{"formula": "Ti2Te3", "sg": "R-3, No. 148", "xc": "DFT-r2SCAN", "unit cell dimension a [Å]": 6.795, "c [Å]": 19.01}
{"formula": "Cr5Rh", "sg": "P4/mmm", "xc": "DFT-PBEsol", "remark": "doubtful", "unit cell dimension a [Å]": 2.830, "c [Å]": 8.787, "theoretical density [g cm⁻³]": 8.560, "average nearest-neighbor distance [Å]": 2.440, "shortest interatomic distance [Å]": 2.396}
{"formula": "Be2Si2P3As", "sg": "C2, No. 5", "case": "Sn on the Si site (SnSi), 1 of 16 replaced", "xc": "DFT-HSE06", "unit cell dimension a [Å]": 11.55, "unit cell dimension b [Å]": 5.177, "c [Å]": 5.180, "average distance from the dopant site to its 4 nearest neighbors [Å]": 2.484, "atomic volume change ΔΩ/Ω0 [%]": 1.193}
{"formula": "Ge6Si5C", "sg": "Pmm2, No. 25", "xc": "DFT-r2SCAN", "unit cell dimension a [Å]": 3.789, "unit cell dimension b [Å]": 3.797, "c [Å]": 16.18}
{"formula": "Sc3GeS2", "sg": "P-3m1, No. 164", "xc": "DFT-r2SCAN", "unit cell dimension a [Å]": 3.759, "c [Å]": 9.270}
{"formula": "Sr2Ir3AgSn4", "sg": "P-4m2, No. 115", "xc": "DFT-r2SCAN", "unit cell dimension a [Å]": 4.612, "c [Å]": 10.80}
{"formula": "Sn3Ge7Si2", "sg": "P3m1, No. 156", "xc": "DFT-r2SCAN", "unit cell dimension a [Å]": 4.115, "c [Å]": 20.64}
{"formula": "CsK2Sb", "sg": "Fm-3m, No. 225", "xc": "DFT-r2SCAN", "unit cell dimension a [Å]": 8.645, "experiment": "a = 8.61 Å (DO3 type, cubic)"}
{"formula": "Sc4PtCu2Ga", "sg": "R-3m, No. 166", "case": "Y on the Sc site (YSc) (14-fold site), 1 of 16 replaced", "xc": "DFT-r2SCAN", "unit cell dimension a [Å]": 4.643, "c [Å]": 22.91, "average distance from the dopant site to its 14 nearest neighbors [Å]": 3.108, "atomic volume change ΔΩ/Ω0 [%]": 1.379}
{"formula": "orthorhombic BeSiN2", "case": "Zn on the Si site (ZnSi), 1 of 8 replaced", "xc": "DFT-HSE06", "unit cell dimension a [Å]": 5.034, "unit cell dimension b [Å]": 5.741, "c [Å]": 4.681, "average distance from the dopant site to its 4 nearest neighbors [Å]": 1.954, "atomic volume change ΔΩ/Ω0 [%]": 2.110}
{"formula": "Ga2Al2BN5", "sg": "Imm2", "case": "Si substituting for N (site 1 of 5), 10% Si", "xc": "DFT-r2SCAN", "unit cell dimension a [Å]": 3.055, "unit cell dimension b [Å]": 3.053, "c [Å]": 22.91, "average distance from the dopant site to its 4 nearest neighbors [Å]": 2.228, "atomic volume change ΔΩ/Ω0 [%]": 8.976}
{"formula": "ScGeNbO6", "sg": "P4_2nm, No. 102", "case": "Sn on the Nb site (SnNb), 1 of 4 replaced", "xc": "DFT-r2SCAN", "unit cell dimension a [Å]": 4.659, "c [Å]": 9.166, "average distance from the dopant site to its 6 nearest neighbors [Å]": 2.061, "atomic volume change ΔΩ/Ω0 [%]": 0.598}
{"formula": "PrTlTe2", "sg": "R-3m, No. 166", "xc": "DFT-PBEsol", "unit cell dimension a [Å]": 4.481, "c [Å]": 23.94, "theoretical density [g cm⁻³]": 7.185, "average nearest-neighbor distance [Å]": 3.205, "shortest interatomic distance [Å]": 3.139, "experiment": "a = 4.59, c = 24.23 Å (α-NaFeO2 type), density = 6.76 g/cm³ (α-NaFeO2 type, X-ray density)"}
{"formula": "NaLiO2", "sg": "P-6m2", "xc": "DFT-PBEsol", "unit cell dimension a [Å]": 3.555, "c [Å]": 4.036, "theoretical density [g cm⁻³]": 2.328, "average nearest-neighbor distance [Å]": 1.930, "average distance from Li to its 6 nearest neighbors [Å]": 2.396, "average distance from Na to its 6 nearest neighbors [Å]": 2.196}
{"formula": "HfV2MoO6", "sg": "R3, No. 146", "case": "Ta on the vanadium site (Ta_V) (site 1 of 2), 1 of 8 replaced", "xc": "DFT-r2SCAN", "remark": "doubtful: two programs disagree under PBEsol", "unit cell dimension a [Å]": 5.192, "c [Å]": 14.60, "average distance from the dopant site to its 6 nearest neighbors [Å]": 2.025}
{"formula": "Zr3GeO8", "sg": "I-42m, No. 121", "case": "Te on the Ge site (TeGe), 1 of 4 replaced", "xc": "DFT-HSE06", "unit cell dimension a [Å]": 5.037, "c [Å]": 10.46, "average distance from the dopant site to its 4 nearest neighbors [Å]": 2.036, "atomic volume change ΔΩ/Ω0 [%]": 1.597}
{"formula": "AlB2-type YB2", "sg": "P6/mmm", "case": "F substituting for B, 1 in 36", "xc": "DFT-r2SCAN", "unit cell dimension a [Å]": 3.311, "c [Å]": 3.884, "average distance from the dopant site to its 3 nearest neighbors [Å]": 2.300, "atomic volume change ΔΩ/Ω0 [%]": 1.151}
{"formula": "Hf4GaGeC2", "sg": "P-6m2, No. 187", "case": "F on the C site (FC), 1 of 8 replaced", "xc": "DFT-r2SCAN", "unit cell dimension a [Å]": 3.285, "c [Å]": 13.71, "average distance from the dopant site to its 6 nearest neighbors [Å]": 2.399, "atomic volume change ΔΩ/Ω0 [%]": 0.058}
{"formula": "Rb2Sb2SSe3", "sg": "P1", "xc": "DFT-HSE06", "unit cell dimension a [Å]": 6.851, "unit cell dimension b [Å]": 7.002, "c [Å]": 7.154}
{"formula": "ilmenite-type ZnSnO3", "sg": "R-3, No. 148", "case": "Mn on the Sn site (MnSn), 1 of 8 replaced", "xc": "DFT-r2SCAN", "unit cell dimension a [Å]": 5.259, "c [Å]": 14.03, "average distance from the dopant site to its 6 nearest neighbors [Å]": 1.925, "atomic volume change ΔΩ/Ω0 [%]": -1.726}
{"formula": "La4BiAs2Se", "sg": "P2/m, No. 10", "xc": "DFT-r2SCAN", "unit cell dimension a [Å]": 7.686, "unit cell dimension b [Å]": 4.444, "c [Å]": 7.745}
{"formula": "SrGeF", "sg": "R-3m, No. 166", "xc": "DFT-r2SCAN", "unit cell dimension a [Å]": 4.087, "c [Å]": 25.98, "theoretical density [g cm⁻³]": 4.751, "average nearest-neighbor distance [Å]": 2.522, "shortest interatomic distance [Å]": 2.500}
{"formula": "Ga4Al2AsSb5", "sg": "C2", "xc": "DFT-HSE06", "unit cell dimension a [Å]": 13.57, "unit cell dimension b [Å]": 6.067, "c [Å]": 8.585, "theoretical density [g cm⁻³]": 5.038, "average nearest-neighbor distance [Å]": 2.578, "conventional unit-cell parameter β [degrees]": 108.5}
{"formula": "LaBi2Sb2", "sg": "Cmcm, No. 63", "xc": "DFT-PBEsol", "unit cell dimension a [Å]": 4.480, "unit cell dimension b [Å]": 27.44, "c [Å]": 4.737, "theoretical density [g cm⁻³]": 9.128, "average nearest-neighbor distance [Å]": 3.258, "shortest interatomic distance [Å]": 3.226}